Crystal; Space group; System; Method; Remark; Energy of substitution [eV]
W3Mo3RuIr; R3; Cu substituting for Ir, 1 in 4; PBEsol; -; 1.2
monoclinic Ba₃Zn₄Ga₂; C2/m; aluminum-for-zinc substitution (Al_Zn) (next to 2 Ga and 1 Zn), 1 out of 12; PBEsol; -; -0.1
orthorhombic ordered Hf₀.₅Zr₀.₅N; Pmmn; tungsten-for-hafnium substitution (W_Hf), 1 out of 8; PBEsol; -; 3.2
rhombohedral Ba₂LaRuO₆; R3̄; lutetium-for-barium substitution (Lu_Ba), 1 out of 6; PBEsol; not the ground state; -0.9